Computed values

formula, symmetry, case, method, remark, result
BP, No. 187, "neutral B vacancy (site 2 of 2), 36-atom cell", rev-vdW-DF2, -, mean outward shift of the defect site's first shell of neighbours -0.092 Å; largest shift of a host atom 0.093 Å
CoCu2, -, "(0001) film, about 13 Å thick ({111} on the underlying cubic axes), with Au for the outermost Cu", GGA-PBE, -, mean distance to the nearest neighbour 2.520 Å; height between the outermost atoms 11.27 Å; distance from a replaced site to the nearest atom of the rest of the film 2.877 Å
Sn3GeO8, No. 71, "As at the O position (site 3 of 3), 1 in 16", GGA-PBEsol, doubtful, substitution energy 6.33 eV
Na2CuTiS4, No. 187, "vanadium at the Ti position, 1 in 4", GGA-PBEsol, -, lattice constant a 3.965 Å; lattice constant c 11.83 Å; mean distance from the doped site to its 5 nearest neighbours 2.224 Å; change in volume per atom -1.014 %
TaNb3S8, No. 10, "neutral S vacancy (site 1 of 4), 24-atom cell", GFN1-xTB (tight binding), -, density of states within about 0.4 eV of the Fermi level 0.940 states/eV per atom
InGaSe2, -, 2D sheet, GGA-PBE, -, electron affinity 4.35 eV
TaS2, R-3m, "sheet, 1 layer", rev-vdW-DF2, -, cleavage energy 0.50 J/m2
GeS, -, "I at the S position in a sheet, 1 in 16", GGA-PBE, -, work function 3.41 eV
MoReS4, No. 8, "2D sheet, 1 layer", LDA, doubtful: it includes the strain energy of another functional's geometry, formation energy -0.74 eV/atom
NbSiAs, -, "(100) surface slab, about 10 Å thick, with Ge for the outermost As", WC, -, work function 4.33 eV
Au2AgSn, No. 187, "(11-20) surface, 8.4 Å film", GGA-PBEsol, -, mean distance to the nearest neighbour 2.728 Å; distance between the film's outermost nuclei 7.350 Å; shortest distance between two atoms 2.700 Å
NbP, No. 109, "(110) surface, 4.7 Å film", LDA, -, surface energy 2.44 J/m2
chalcopyrite ZnSnAs2, -, "(110) surface, 4.1 Å film", optB88-vdW, -, ionization energy 5.15 eV
Mg2SnP2, No. 115, -, BLYP, -, density of states within about 0.4 eV of the Fermi level 0.417 states/eV per atom; highest zone-centre vibration of the computed cell 244.4 cm⁻¹
SnMoS4, No. 187, "Cu at the Sn position, 1 in 4", PET-OMat-S+D3(BJ) (machine-learned potential), -, substitution energy 1.01 eV
RuCoAl4, No. 166, "neutral Al vacancy (10-fold site), 24-atom cell, from the pure elements", GGA-PBEsol, -, formation energy 2.64 eV